Formula; System; Method; Remark; A_iso(¹⁷O) [MHz]; Smallest-magnitude principal value of the ¹⁷O hyperfine tensor [MHz]; ¹⁷O hyperfine principal value (intermediate in magnitude) [MHz]; ¹⁷O hyperfine tensor eigenvalue of greatest magnitude [MHz]
amorphous In-Ga-Zn-O (In:Ga:Zn = 5:1:6); "O atom (neighbours Zn at 2.02 Å (which has 4 O), Zn at 2.03 Å (4 O), In at 2.21 Å (6 O), In at 2.31 Å (5 O); 3.19 Å from the defect) at an O vacancy (charge +1; the missing O was bonded to 2 In and 2 Zn; nearest metals In at 2.0 Å, Zn at 2.0 Å, In at 2.5 Å, Zn at 2.7 Å and Zn at 3.1 Å)"; LAK on r2SCAN geometries; "not checked against measurements; a learned potential made the glass; it may ionize in a larger cell; this form is never the stable one in HSE06"; -57.5; -51.4; -51.6; -69.4